Computed values

Ag6AuSn (P-6m2, hexagonal) by DFT (r2SCAN) → ρλ product along the least favorable axis 17.4 ×10⁻¹⁶ Ω m²
Mg6CuSi (Amm2, orthorhombic) by DFT (r2SCAN) → ρλ product along the least favorable axis 14.8 ×10⁻¹⁶ Ω m²
YbOsO3 (Cmcm) by DFT (r2SCAN) → ρλ product along the least favorable axis 395 ×10⁻¹⁶ Ω m², spin polarisation of the current 8 %
Pd2Pt3Ga2 (C2/m, monoclinic) by DFT (r2SCAN) → ρλ product along the least favorable axis 14.3 ×10⁻¹⁶ Ω m²
V5GaB2 (I4/mcm, tetragonal) by DFT (r2SCAN) → ρλ product along the least favorable axis 24.7 ×10⁻¹⁶ Ω m²
Ba2Mg4In3Al (P-4m2, tetragonal) by DFT (r2SCAN) → ρλ product along the least favorable axis 22.1 ×10⁻¹⁶ Ω m²
Sc4NiRh3 (P4/mmm, tetragonal) by DFT (r2SCAN) → ρλ product along the least favorable axis 18.0 ×10⁻¹⁶ Ω m²
ZrPd5Zn4 (P4/mmm, tetragonal) by DFT (r2SCAN) → ρλ product along the least favorable axis 21.8 ×10⁻¹⁶ Ω m²
GeAs3 (R-3m, rhombohedral) by r2SCAN+rVV10 → ρλ product along the least favorable axis 23.1 ×10⁻¹⁶ Ω m²
Ni3PtSi4 (Pm, monoclinic) by DFT (r2SCAN) → ρλ product along the least favorable axis 20.8 ×10⁻¹⁶ Ω m²
Y2FeGaC (P4/mmm, tetragonal) by DFT (r2SCAN) → ρλ product along the least favorable axis 23.7 ×10⁻¹⁶ Ω m²
MgHf3Ni8 (R3m, rhombohedral) by DFT (r2SCAN) → ρλ product along the least favorable axis 22.4 ×10⁻¹⁶ Ω m²